DFT results

Calculations on an excess Ti atom in non-crystalline Ru$_{37}$Ta$_{37}$N$_{26}$ (relaxed from the largest voids, mean over sites) with PBEsol on r2SCAN geometries (remark: the same calculation in r2SCAN missed its lab check; a learned potential made the glass; single hops understate the barrier to diffusion) yield a barrier of the easiest single hop of 1.71 eV and a solution energy at the easiest hop's saddle (against bulk Ti) of 0.62 eV.
Calculations on the reaction SiH2Cl2(g) → SiHCl2* + H* (dissociative adsorption) at the two atoms of one dimer (bare Ge and bare Ge) on H-terminated Ge(001)-(2×1) except at the reaction site (2.56 nm² cell) with HSE06-D3(BJ)//r2SCAN+rVV10 (remark: r2SCAN+rVV10 missed its lab check on barriers) yield an activation barrier (from the adsorbed state) of 0.55 eV, a transition-state energy (relative to the separated reactants) of -0.03 eV, a reverse barrier of 1.92 eV and an overall barrier (largest rise from any state to a later one) of 0.55 eV.
With ωB97M-V/SMD//B3LYP-D4, we obtain for the aqueous cleavage of the Si-O bond of SiF-O at a corner of the cage Si4O6, whose other corners bear H (a cluster model of SiO2) by HF2⁻ (3 further explicit waters, etchant at 1 mol/L, associative path) (remark: this method missed its lab check; the change with temperature is unreliable) a Gibbs energy barrier at 80 °C (largest rise from the reactants or any minimum reached first) of 43.6 kJ/mol and a log10 of the Eyring rate per bond in s⁻¹ (80 °C, 1 mol/L of etchant) of 6.4.
Calculations on the gas-phase dissociative electron attachment e⁻ + BCl2(acac) → BCl2⁻ + acac (acac: acetylacetonato) with PBE0-D3(BJ)//ωB97X-D3(BJ) (remark: not checked against measurements) yield a thermochemical threshold energy at 0 K of 4.48 eV.
Calculations on (cyclopentadienyl)tris(dimethylamido)hafnium adsorbed on NH$_{2}$/OH/NH-terminated amorphous Si$_{2}$N$_{2}$O (1.7, 3.4 and 3.4 groups/nm², respectively) (1.18 nm² cell) with r2SCAN+rVV10 (remark: not checked against measurements; one patch of a glass that a learned potential made; the slab has a lower form) yield a molecular adsorption energy (negative if bound) of -1.01 eV.
Calculations on a free-standing (101) slab of polar orthorhombic (Pca21) HfO$_{2}$ with 8 cation layers (polar axis c, with 3 × (O replaced by 2 F) on each face per 36 Å² cell) with r2SCAN+rVV10 (remark: not checked against measurements; it may have no barrier to the lower form; only metastable) yield a spacing between cation layers 7 and 8 (counted from the polarization's positive face) of 1.838 Å.
With HSE06 on r2SCAN geometries, we obtain for an In atom (neighbours O at 2.11, 2.15, 2.17, 2.19 and 2.24 Å; nearest metal Zn at 3.13 Å; 2.07 Å from the defect) with the most spin in its sphere at an O vacancy (charge +1; the missing O was bonded to 3 In and 1 Ga; nearest metals In at 2.1 Å, In at 2.3 Å, Ga at 2.3 Å, In at 2.5 Å and Ga at 3.4 Å) in amorphous InGaZnO$_{4}$ (a-InGaZnO$_{4}$) (remark: not checked against measurements; a learned potential made the glass; it may ionize in a larger cell; this method's Ga and In couplings were 30 to 70% too small in two measured radicals; the isotropic part lacks core polarization; this form is never the stable one in HSE06) an isotropic ¹¹⁵In hyperfine coupling of 1544 MHz, a principal ¹¹⁵In hyperfine value (smallest in size) of 1518 MHz, a principal ¹¹⁵In hyperfine value (middle in size) of 1519 MHz and a principal ¹¹⁵In hyperfine value (largest in size) of 1594 MHz.
Calculations on the reaction Zr(NMe2)4 → Zr(NMe2)3* + NMe2* (Zr(NMe2)4 = tetrakis(dimethylamido)zirconium) on W (110), bare (1.13 nm² cell, gas at 10 Pa) with transition-state theory on rev-vdW-DF2//r2SCAN+rVV10 (remark: this method missed its lab check on sticking probabilities; a higher saddle may lie on the way; crowded by its periodic images; with estimated vibrations) yield a log10 of the rate constant of the reaction from the adsorbed state in s⁻¹ (250 °C) of 9.6.
With DFT (LDA), we obtain for polar orthorhombic ZrO$_{2}$ (space group 29) with a cation-site Ge fraction of 6.25% ((001) film at -3% biaxial strain, one quasi-random Zr30Ge2O64 cell, single domain, axis 1 the long one and 3 along the polarization as counted from fluorite) (remark: not checked against measurements) an elastic constant C44 of 85 GPa, an elastic constant C55 of 94 GPa and an elastic constant C66 of 144 GPa.
With DFT-HSE06, we obtain for Bi on Al's site in α-Al2O3 (R-3c) (in its lowest form at each charge) (remark: not checked against measurements) a change in formation energy at a hydrostatic volume change of -1.5% (charge +2, Fermi level at the valence band top) of 330 meV, a change in formation energy at a hydrostatic volume change of +1.5% (charge +2, Fermi level at the valence band top) of -321 meV, a change in formation energy at -2% biaxial strain in the (001) plane (charge +2, Fermi level at the valence band top) of 856 meV, a change in formation energy at +2% biaxial strain in the (001) plane (charge +2, Fermi level at the valence band top) of -382 meV, a change in formation energy at -1% strain under uniaxial stress along [100] (charge +2, Fermi level at the valence band top) of 149 meV and a change in formation energy at +1% strain under uniaxial stress along [100] (charge +2, Fermi level at the valence band top) of -69 meV.
With DFT-r2SCAN, we obtain for an O vacancy near the interface of amorphous HfO2 on amorphous InGa3Zn2O8 (0.7 Å into the amorphous InGa3Zn2O8 from interface 2, total charge 0, reaction: the O vacancy + H2 → 2 H on its cations) (remark: one path at one site in one model; may include a change elsewhere in the stack; not checked against measurements) an energy of the final state relative to the neutral site alone and H2 in the gas of -0.66 eV.
Calculations on HF$_{2}$⁻-induced rupture of the Si–Cl bond of SiCl$_{3}$-Cl in aqueous media (3 further explicit waters, etchant at 1 mol/L, associative path) with ωB97M-V/SMD//B3LYP-D4 (remark: this method missed its lab check) yield a Gibbs energy of the reactant complex relative to the separated reactants (25 °C) of 34.1 kJ/mol, a Gibbs energy of the first transition state relative to the separated reactants (Si-F forms, 25 °C) of 41.6 kJ/mol, a Gibbs energy of the intermediate relative to the separated reactants (adduct, 25 °C) of -24.1 kJ/mol, a Gibbs energy of the second transition state relative to the separated reactants (Si-Cl breaks, 25 °C) of -12.7 kJ/mol and a Gibbs energy of the product complex relative to the separated reactants (25 °C) of -81.3 kJ/mol.
With transition-state theory on r2SCAN+rVV10, we obtain for one H2O molecule in OSG (SiCOH) with a Si-CH$_{2}$-Si to Si-O-Si ratio of 1:3 (Si$_{32}$C$_{16}$O$_{48}$H$_{32}$ cell) (at one cell's bottleneck, in a ring of 7 Si and 7 O atoms, centred 2.32 Å from the nearest atom of the undisturbed glass, closest contact H to O 1.78 Å) (remark: not checked against measurements; the glass is a bond-switching model; may hold only below about 10^4 Pa; uncertain by an order of magnitude or more; a real film may be far more permeable) a log10 of the permeability in mol/(m s Pa) (that cell's, dilute gas, 25 °C) of -14.8.
With r2SCAN+rVV10//rev-vdW-DF2, we obtain for Al–F bond cleavage in Al(CH$_{3}$CH(CH$_{2}$)CH$_{3}$)F$_{2}$* yielding Al(CH$_{3}$CH(CH$_{2}$)CH$_{3}$)F* and F* on the Al/Ir termination of IrAl(110) (remark: the same calculation in rev-vdW-DF2 missed its lab check) an activation barrier from the adsorbed reactant of 0.85 eV and an energy of the transition state relative to the gas-phase reactant of -1.63 eV.
With scalar-relativistic r2SCAN, we obtain for an isolated pair of neutral Cs and W atoms (lowest electronic state found, relative to the separate atoms) (remark: not checked against measurements) an interaction energy (0.4 Å apart) of 8613.2 eV, an interaction energy (0.45 Å apart) of 5960.5 eV, an interaction energy (0.5 Å apart) of 4271.2 eV, an interaction energy (0.6 Å apart) of 2353.5 eV, an interaction energy (0.7 Å apart) of 1354.3 eV and an interaction energy (0.8 Å apart) of 806.3 eV.
With r2SCAN-D4/SMD//B3LYP-D4 with no outer waters, we obtain for ligand substitution in aqueous medium ([As(OH)$_{3}$] + C$_{4}$H$_{6}$O$_{6}$ ⇄ [As(C$_{4}$H$_{4}$O$_{6}$)(OH)] + 2 H$_{2}$O) (ligand, in any protonation state: L-tartrate) (remark: not checked against measurements, and ωB97M-V/SMD's mean absolute error on binding constants is 8.1 log units) a log10 of the equilibrium constant at 25 °C of 0.3.
Calculations on the reaction Si-H* + SiH3(NSi2H6) → Si-SiH3* + disilazane on dimerized Si(100)-(2×1) surface saturated with one H atom per dimer atom (1.18 nm² cell) with r2SCAN+rVV10 (remark: this method missed its lab check on barriers) yield an activation barrier (from the adsorbed state) of 1.66 eV and a transition-state energy (relative to the separated reactants) of 1.24 eV.
Calculations on a missing oxygen atom near the interface of o-Hf$_{0.5}$Zr$_{0.5}$O$_{2}$(100) on a-SiO$_{2}$ (5.7 Å into the orthorhombic Hf0.5Zr0.5O2 from interface 2, at a site bonded to 2 Hf + 1 Zr) with DFT-HSE06 (remark: one site in one model; a metastable level; this method missed its lab check; includes rebonding) yield a vertical level above valence band of orthorhombic Hf0.5Zr0.5O2 (charge 0 to -1) of 5.80 eV, a relaxation energy after the vertical transition (charge 0 to -1) of 0.74 eV, a vertical level above valence band of orthorhombic Hf0.5Zr0.5O2 (charge -1 to 0) of 4.01 eV, a relaxation energy after the vertical transition (charge -1 to 0) of 1.05 eV and a mass-weighted displacement ΔQ between the charge states (0/-1) of 4.8 amu^½ Å.
Calculations on the ($\bar{2}$11) TB in monoclinic ZrO$_{2}$ with DFT-r2SCAN (remark: not checked against measurements; a lower structure may exist) yield a grain boundary energy of 1.352 J/m² and an excess volume per area of 0.24 Å.
Calculations on the gas-phase dissociative electron attachment e⁻ + BF3(OMe2) → BF3⁻ + Me2O with CCSD(T)//ωB97X-D3(BJ) (remark: not checked against measurements) yield a thermochemical threshold energy at 0 K of 1.25 eV.
Calculations on titanium(III) nitride (Fm$\bar{3}$m) (in tension along [110], other stresses relaxed) with DFT-r2SCAN (remark: past the first instability in r2SCAN) yield a lowest phonon frequency (over a small supercell's wavevectors without the translations, negative if imaginary, at 15% tensile strain) of -1.69 THz and a lowest phonon frequency (over a small supercell's wavevectors without the translations, negative if imaginary, at 25% tensile strain) of -4.28 THz.
Calculations on an H atom (neighbours Zn at 1.62 Å (which has 4 O), In at 2.07 Å (5 O); nearest O at 2.56 and 2.61 Å) at interstitial H (charge -1; as H on metal; nearest metals Zn at 1.6 Å, In at 2.1 Å, Zn at 2.6 Å, Zn at 3.2 Å and Zn at 3.2 Å) in amorphous In-Zn oxide (In:Zn = 1:5) with LAK on r2SCAN geometries (remark: such values missed their lab check, which had only other elements; a learned potential made the glass; usually not the lowest form at this charge) yield a quadrupole coupling C_Q of ²H of 0.050 MHz and a field-gradient asymmetry η of 0.55.
Calculations on MoO(OH)Cl2 adsorbed on Mo(321) with RPBE//rev-vdW-DF2 (remark: the same calculation in rev-vdW-DF2 missed its lab check) yield a formation energy (against Mo(s), HCl(g), H2O(g) and H2(g)) of -4.79 eV.
Calculations on gaseous OsS⁺ (sextet, cation of: osmium monosulfide) with ωB97X-D3(BJ) (remark: a ground state's spin is unsure) yield a Os-S distance of 2.086 Å.
Calculations on the reaction Al* + F* + Hhfac(g) → Al(hfac)* + HF(g) at the added Al atom (originally bonded to 5 F) on alpha-AlF$_{3}$ (01$\bar{1}$2) slab with one surplus AlF$_{3}$ formula unit on the surface (1.92 nm² cell) with HSE06-D3(BJ)//r2SCAN+rVV10 (remark: not checked against measurements; a state may be metastable) yield a reaction energy of the ligand's uptake of -0.37 eV.
With optB88-vdW//rev-vdW-DF2, we obtain for Mo(N(CH3)2)(NH2) adsorbed on Mo/N-terminated β-Mo2N(001) (remark: the same calculation in rev-vdW-DF2 missed its lab check) a formation energy (against Mo(s), CH4(g), NH3(g) and H2(g)) of 0.11 eV.
Calculations on a Ge dangling bond (backed by two Si and one Ge) with added H near the interface of SiO2 on relaxed Si0.5Ge0.5(001) (1.4 Å into the Si0.5Ge0.5 from interface 1) with DFT-HSE06 (remark: one site in one model; a lower structure may be missing; this method missed its lab check) yield a passivation reaction energy (negative if exothermic) exchanging atoms with H2 molecules (Fermi level at mid-gap of Si0.5Ge0.5) of -0.78 eV.
With BEEF-vdW on rev-vdW-DF2 geometries, we obtain for an ordered monolayer of the phosphonic acid C18H39O3P (R-PO(OH)2 → RPO3H* + ½ H2, R = octadecyl) on bare Cu(100) (5.26 molecules per nm², 2 per cell) (remark: not checked against measurements) a work function of the uncoated surface of 4.74 eV.
With r2SCAN+rVV10, we obtain for an N dangling bond (backed by two Si) near the interface of Si$_{3}$N$_{4}$ on the polar faces of Al$_{0.25}$Ga$_{0.75}$N (4.8 Å into the amorphous Si3N4 from interface 2, the N face, (000-1), of Al0.25Ga0.75N against Si3N4, total charge 0, reaction: N• + H2 → N-H + H) (remark: one path at one site in one model; not checked against measurements) a forward barrier of 0.06 eV, a reverse barrier of 0.42 eV and a reaction energy (final less initial state) of -0.36 eV.
Calculations on an O atom (bonded to 2 In and 1 Ga; 3.38 Å from the defect) at interstitial H (charge -1; as a hydroxyl; nearest metals Zn at 2.2 Å, In at 2.4 Å, In at 2.6 Å, Ga at 2.7 Å and Zn at 3.2 Å) in amorphous In-Ga-Zn oxide (In:Ga:Zn = 4:1:1) with HSE06 on r2SCAN geometries (remark: such values missed their lab check; a learned potential made the glass; the structure isn't a minimum in HSE06; metals trap two of the electrons, and in HSE06 such forms are almost never as stable as charge +1; includes a lasting rearrangement of the glass) yield a quadrupole coupling C_Q of ¹⁷O of 5.29 MHz.
Calculations on Ni (Fm-3m) (in shear on (111) along [11-2], other stresses relaxed) with RPBE yield a true shear stress (at 1.4% shear strain) of 0.93 GPa, a true shear stress (at 3.5% shear strain) of 2.16 GPa, a true shear stress (at 7% shear strain) of 3.73 GPa, a true shear stress (at 10.5% shear strain) of 4.66 GPa, a true shear stress (at 12.2% shear strain) of 4.88 GPa and a true shear stress (at 14% shear strain) of 4.95 GPa.
Calculations on the reaction O-H* + HfCp(NMe2)3 → O-Hf(C5H5)(NMe2)2* + HNMe2 (HfCp(NMe2)3 = (cyclopentadienyl)tris(dimethylamido)hafnium) at a full inhibitor layer of trimethoxy(phenyl)silane (bound by SiPh(OMe)3 + H* → SiC8H11O2* + CH4O; 2.1 per nm²) on amorphous SiO$_{2}$ with 4.1 OH/nm² (1.45 nm² cell) with rev-vdW-DF2//r2SCAN+rVV10 (remark: not checked against measurements; an unconfirmed saddle; one patch of a glass that a learned potential made; the slab has a lower form) yield a transition-state energy (relative to the separated reactants) of 0.52 eV, an activation barrier (from the adsorbed state) of 1.20 eV and a shift of the transition-state energy by the inhibitor (inhibited less uninhibited surface, each at its best site) of 1.98 eV.